Simulation summary

As measured, Cu2HgSnSe4 (I-42m) has a band gap of 0.17 eV (tetragonal). HISS gives stannite Cu2HgSnSe4 (space group I-42m) a computed largest eigenvalue gap in the neighborhood of the Fermi level of 0.812 eV and a computed gap between the highest occupied and lowest unoccupied levels of 0.812 eV.
r2SCAN predicts that Cu3Ag (space group C2/m) has a lattice parameter a of 5.311 angstrom, a b of 7.407 angstrom, a c lattice constant of 3.719 angstrom, a density of 9.551 g/cm³, an average nearest-neighbour interatomic distance of 2.622 angstrom and a mean separation ⟨d⟩ between silver and its 12 closest neighbors of 2.638 angstrom.
HSE06+D3(BJ) gives Hg substituting for In (site 1 of 4) in In4Ga4Se7Te (space group Pm) (1 in 8) (remark: doubtful: it includes the strain energy of another functional's geometry) a substitution energy of 1.44 eV.
LDA gives P substituting for As in ScAsTe (space group P4/nmm) (1 in 8) a D(E) averaged from about 0.4 eV below to about 0.4 eV above E_F of 0.312 states/eV per atom.
BEEF-vdW predicts that NbOBrI2 (space group C2) (remark: doubtful: it includes the strain energy of another functional's geometry) has a formation energy of -1.36 eV per atom.
r²SCAN+SOC gives Sr2HfS4(100) surface (space group Pbam) (7.3 Å film) (remark: doubtful: it includes the strain energy of another functional's geometry) a surface energy of 0.92 J m-2.
r²SCAN+SOC gives the (100) surface of KPbF2Br (space group Cmcm) (11.9 Å film) (remark: doubtful: it includes the strain energy of another functional's geometry) a surface energy of 0.33 J m-2.
LDA gives Co3CuAl4(110) surface (space group P4/mmm) (8.0 Å film) a D(E) averaged from about 0.2 eV below to about 0.2 eV above E_F of 0.643 states/eV per atom.
PBEsol+D3 gives ordered Cd0.25Zn0.125Hg0.625S0.75Se0.25 (space group P1) (remark: doubtful: it includes the strain energy of another functional's geometry) a mixing energy relative to CdZn3S3Se and CdHg3S3Se in the Cm structure of 4.126 meV atom⁻¹.
HSE06 gives Ag2InGaSe2Te2 (space group C2) a lattice parameter a of 8.887 angstrom, a b of 11.95 angstrom, a c lattice constant of 6.214 angstrom, a density of 5.715 g/cm³, an average nearest-neighbour interatomic distance of 2.579 angstrom and a ∠(a, c) of the conventional cell of 134.3 degrees.
r²SCAN+rVV10 gives Cu2ZnO3 (space group Pmmn) a formation energy of -0.99 eV per atom.
r2SCAN predicts that Rh2ZnB (space group P21/m) has a D(E) averaged from about 0.4 eV below to about 0.4 eV above E_F of 0.347 states/eV per atom.
rev-vdW-DF2 gives La2Rh4ZnGe3 (space group C222) a D(E) averaged from about 0.4 eV below to about 0.4 eV above E_F of 0.615 states/eV per atom.
HSEsol predicts that BeAg2SnSe4 (space group I-42m) has a computed largest eigenvalue gap in the neighborhood of the Fermi level of 0.644 eV and a computed gap between the highest occupied and lowest unoccupied levels of 0.644 eV.
mBEEF gives a neutral O vacancy (site 2 of 4) in Sr3NbTi2O9 (space group Cmmm) (30-atom cell, from the pure elements) (remark: doubtful: it includes the strain energy of another functional's geometry) a formation energy E_f of 6.44 eV.
r²SCAN+rVV10 gives cobalt on the platinum site (Co(Pt)) (next to 4 Al, 4 Ni and 4 Pt) in Pt4Ni3Al2 (space group C2/m) (1 in 16) a DOS spin polarization near E_F of -39.76 %, a total magnetic moment per cell of 8.9 μ_B and a maximum atom-resolved spin moment of 1.785 μ_B.
HSE12 predicts that ordered In0.8Al0.2As0.6Sb0.4(11-20) surface (space group R3m) (8.7 Å film) (remark: doubtful: this k-mesh is coarse for a metal) has an electron affinity (EA) of 3.64 eV.
r2SCAN gives cadmium on the lanthanum site (Cd(La)) in rhombohedral lanthanum gallate (space group R-3c) (1 in 8) a lattice parameter a of 5.523 angstrom, a c lattice constant of 13.31 angstrom, a ⟨d_NN⟩ (dopant site, 3-fold coordination) of 2.287 angstrom and a relative variation of the volume per atom of -0.602 %.
WC gives the (001) surface of Ta2Ru (space group I4/mmm) (19.3 Å film) (remark: doubtful: it includes the strain energy of another functional's geometry) a surface energy of 3.74 J m-2.
r2SCAN gives a neutral helium interstitial defect (He(i)) in Zr4PN2 (space group Cmcm) (28-atom cell, from the pure elements) a formation energy E_f of 2.86 eV.
rev-vdW-DF2 predicts that V substituting for Sn in IrSn2 (space group Fm-3m) (1 in 16) has a D(E) averaged from about 0.4 eV below to about 0.4 eV above E_F of 0.443 states/eV per atom.
HISS gives a neutral selenium vacancy (V(Se)) in Sc3Se (space group Pnma) (32-atom cell) a D(E) averaged from about 0.4 eV below to about 0.4 eV above E_F of 0.660 states/eV per atom.
HSE06 predicts that TaRh3(0001) surface (space group P63/mmc) (11.0 Å film) has a work function Φ of 4.74 eV.
HSE06 gives In substituting for W in a sheet of WMoS3Se (1 in 6) (remark: doubtful) a computed largest eigenvalue gap in the neighborhood of the Fermi level of 0.813 eV.
r2SCAN predicts that RuNi (space group P3m1) has a D(E) averaged from about 0.2 eV below to about 0.2 eV above E_F of 1.191 states/eV per atom.
HSE06 gives SrMg2CrN4(010) surface (space group Pmn21) (11.2 Å film) a surface energy of 1.06 J m-2.
r2SCAN gives the (11-20) surface of ScHfN (space group P3m1) (4.8 Å film) a work function Φ of 3.10 eV.
r2SCAN predicts that iodine on the selenium site (I(Se)) (site 2 of 3) in monoclinic digallium triselenide (1 in 30) has a lattice parameter a of 6.764 angstrom, a b of 11.86 angstrom, a c lattice constant of 6.735 angstrom, a ⟨d_NN⟩ (dopant site, 3-fold coordination) of 2.793 angstrom and a relative variation of the volume per atom of 2.305 %.
LDA gives a two-dimensional structure of NbSe2IBr (space group P-1) (2 layers) (remark: doubtful: the result may have an error that comes from the set-up or the analysis) an electron effective mass of 0.85 m₀.
In the lab, In2O3 (R-3c) shows a formation enthalpy of -925.92 kJ/mol (α, 298 K). r2SCAN predicts that corundum-type In2O3 (space group R-3c) has a formation energy of -1.86 eV per atom.
LDA gives the (100) surface of HgZn4S3Se2 (space group Imm2) (5.9 Å film) a surface energy of 0.57 J m-2.
r2SCAN predicts that Zn4Ga5Al2 (space group C2/m) has a D(E) averaged from about 0.4 eV below to about 0.4 eV above E_F of 0.324 states/eV per atom.